crystal, symmetry, system, functional, remark, site spin magnetisation (Voronoi-cell integration) [electrons]
α-quartz O2Si, "P3_221, #154", "Ag incorporated on the Si sublattice (Ag_Si), charge -2, spin 1/2, about C2 symmetry, nucleus: Si with 4 O at 1.59 to 1.62 Å, 6.23 Å from the atom with the most spin, mean of 2 alike", r2SCAN on HSE06 geometries, -, 0.000
diamond cubic Si, "Fd-3m, #227", "interstitial W atom (W_i), charge +1, spin 1/2, about C3v symmetry, nucleus: Si with 4 Si at 2.35 to 2.37 Å, 5.93 Å from the atom with the most spin, mean of 3 alike", DD-PBE0 on HSE06 geometries, sensitive to the k-mesh, 0.008
4H-CSi, -, "vacancy-H pair (V_C–H_i), 4H polytype, charge 0, spin 1/2, on the quasi-cubic site of C, about Cs symmetry, nucleus: Si with 4 C at 1.88 to 1.91 Å, 6.25 Å from the atom with the most spin", PBEsol on HSE06 geometries, -, 0.015
baddeleyite-type HfO2, -, "interstitial Hf (Hf_i), charge -1, spin 1/2, about C1 symmetry, nucleus: Hf with 7 O at 2.12 to 2.28 Å and 1 Hf at 2.65 Å, 2.65 Å from the atom with the most spin", r2SCAN on HSE06 geometries, -, 0.221
beta-N4Si3, -, "Zn incorporated on the Si sublattice (Zn_Si), charge -1, spin 1/2, about Cs symmetry, nucleus: Si with 4 N at 1.73 to 1.74 Å, 3.34 Å from the atom with the most spin, mean of 2 alike", DD-PBE0 on HSE06 geometries, -, 0.000